First-principles data

gaseous W(NO), name: nitrosyltungsten | binary-encounter-Bethe (BEB) theory on Hartree-Fock orbitals with an ωB97M-V threshold (remark: not checked against measurements; a ground state's spin is unsure; spin-contaminated) | Maxwellian EII rate coefficient at kT_e = 2 eV 7e-16 m³/s | Maxwellian EII rate coefficient at kT_e = 5 eV 2e-14 m³/s
gaseous Nb(O)H2, name: dihydridooxoniobium | binary-encounter-Bethe (BEB) theory on G0W0 levels//ωB97X-D3(BJ) (remark: not checked against measurements) | Maxwellian EII rate coefficient at kT_e = 2 eV 3.2e-16 m³/s | Maxwellian EII rate coefficient at kT_e = 3 eV 2.3e-15 m³/s | Maxwellian EII rate coefficient at kT_e = 5 eV 1.3e-14 m³/s | Maxwellian EII rate coefficient at kT_e = 10 eV 6.2e-14 m³/s
gaseous BiCl3, name: bismuth trichloride | binary-encounter-Bethe (BEB) theory on G0W0 levels//ωB97X-D3(BJ) (remark: not checked against measurements) | Maxwellian EII rate coefficient at kT_e = 2 eV 3.3e-16 m³/s | Maxwellian EII rate coefficient at kT_e = 3 eV 3.1e-15 m³/s | Maxwellian EII rate coefficient at kT_e = 5 eV 2.2e-14 m³/s | Maxwellian EII rate coefficient at kT_e = 10 eV 1.1e-13 m³/s
gaseous BMe(NMe2)2, name: bis(dimethylamino)(methyl)borane | binary-encounter-Bethe (BEB) theory on G0W0 levels//ωB97X-D3(BJ) (remark: not checked against measurements) | Maxwellian EII rate coefficient at kT_e = 2 eV 6.8e-16 m³/s | Maxwellian EII rate coefficient at kT_e = 3 eV 4.8e-15 m³/s | Maxwellian EII rate coefficient at kT_e = 5 eV 3e-14 m³/s | Maxwellian EII rate coefficient at kT_e = 10 eV 1.5e-13 m³/s